Computed values

Q: What does DFT-r2SCAN give for one added water molecule (whole or as two hydroxyls) in amorphous In-Ga-Zn oxide (In:Ga:Zn = 4:1:1) (at a site beside a void where it rests at charge 0 as two hydroxyls, with O bonded to In at 2.25 Å, In at 2.28 Å, In at 2.46 Å, and O bonded to In at 2.30 Å, In at 2.36 Å, In at 2.43 Å, In at 2.55 Å, Fermi level at the conduction band minimum, against water vapour) (remark: a learned potential made the glass; not checked against measurements, and a related check on crystals missed; without dispersion; one site in one model)?
A: The formation energy in charge state 0 is -1.50 eV.

Q: What does DFT-PBEsol give for N-doped Σ9 (114)[1-10] symmetric tilt grain boundary of fcc Ir (Γ = 1/1.25 atoms/nm²) (remark: the same calculation in r2SCAN missed its lab check)?
A: The E_seg at the most stable segregation site, relative to an interstitial site in bulk Ir (negative if bound) is -1.75 eV.

Q: What does ωB97M-V//ωB97X-D3(BJ) give for electron-impact ion-pair formation from gas-phase AsHBr giving AsBr⁺ and H⁻ (remark: not checked against measurements)?
A: The minimum energy thermochemically required for the reaction at 0 K is 10.69 eV.

Task: estimate the RPBE//rev-vdW-DF2 result for the surface reaction cyclo[C(O)CH2CHCHCHCHCHCH](ads) → cyclo[C(O)CHCHCHCHCHCHCH](ads) + H(ads) on Cu(111).
Answer: transition-state level on the energy profile, with the gas-phase reactant as zero 2.04 eV

Q: What does r2SCAN+rVV10 give for the initially bare anatase TiO2(101) surface at an adsorbed HCl coverage of 1.7 nm⁻² (surface unit cell of 1.16 nm²)?
A: The mean atoms-in-molecules (AIM) charge by Bader partitioning for added Cl with Ti coordination number 1 is -0.59 e and the d(Cl-Ti), mean for added Cl bonded to 1 Ti is 2.291 Å.

Task: estimate the r2SCAN with HSE06 band edges result for substitutional N on the O site (N_O) in alpha-TeO2 (remark: this method missed its lab check on levels).
Answer: zero-phonon line (ZPL) for electron capture at q = 0 2.87 eV, relaxation energy E_rel (electron capture, initial charge 0) 1.04 eV, average vibrational quantum for electron capture by a centre of charge 0 44 meV, lower-bound Huang-Rhys factor for capture of an electron by the defect with charge 0 23.5, classical barrier for nonradiative electron capture in the 0 charge state 0.81 eV and luminescence band width at 300 K for capture of an electron by the defect with charge 0 0.61 eV

Q: What does r2SCAN+rVV10 give for the reaction OH* + EtOH → OEt* + H2O (EtOH = ethanol) on a-SiO2 (4.1 OH/nm²) (1.45 nm² surface unit cell) (remark: one patch of a glass that a learned potential made; the saddle covers only part of the step; the slab has a lower form)?
A: The Bader partial charge on the reacting Si atom in the transition-state structure is 3.34 e.

Task: estimate the r2SCAN+rVV10 result for the removal of one surface atom as RuF5(g) on initially bare Ru(0001), after adsorbing 23.8 F per nm² (0.76 nm² cell) (remark: not checked against measurements; a rebuilt layer, which a real surface needn't reach; an upper bound).
Answer: lowest removal energy found among the sites, with any ligands supplied by the surface 2.61 eV

Task: estimate the PBEsol on HSE06 geometries result for a Cd interstitial defect (Cd_i) in Si-I (charge +1, spin 1/2, about Td symmetry, nucleus: Si with 4 Si at 2.35 Å, 9.73 Å from the atom with the most spin, mean of 12 alike) (remark: this charge is never the stable one; probably depends on the cell's size; the isotropic part lacks core polarization).
Answer: A_iso(²⁹Si) -3.56 MHz and ²⁹Si dipolar hyperfine coupling T (A∥ = a_iso + 2T) -0.28 MHz

Task: estimate the harmonic transition-state theory on r2SCAN+rVV10//rev-vdW-DF2 result for the reaction Ti(NH3)Cl3* → Ti(NH3)Cl2* + Cl* on N/Ti-terminated TiN(100) (remark: the same calculation in rev-vdW-DF2 missed its lab check on barriers).
Answer: log10 of the rate constant of the forward reaction in s⁻¹ at 200 °C 4.7, log10 of the rate constant of the forward reaction in s⁻¹ at 300 °C 6.3 and log10 of the rate constant of the forward reaction in s⁻¹ at 400 °C 7.4

Q: What does ωB97X-D3(BJ) give for gaseous SnMe2Br (name: bromodimethyltin)?
A: The Sn partial atomic charge (Hirshfeld) is 0.41 e, the Hirshfeld fragment charge per coordinated methyl group is -0.09 e, the Br partial atomic charge (Hirshfeld) is -0.23 e, the Hirshfeld spin density on Sn is 0.66, the Hirshfeld N_α − N_β for each methyl ligand is 0.12 and the Hirshfeld spin density on Br is 0.09.

Task: estimate the r2SCAN + T-matrix and Boltzmann transport result for Zn on Ga's site in wurtzite GaN (P63mc) (charge -1, no free-carrier scattering, 1e20 defects/cm³, averaged over directions) (remark: this method missed its lab check on dopants that give free carriers; the defect's scattering is probably a little low).
Answer: lattice thermal conductivity reduction at 300 K 22 % and thermal resistivity increment ΔW (300 K) 1.2 m K/kW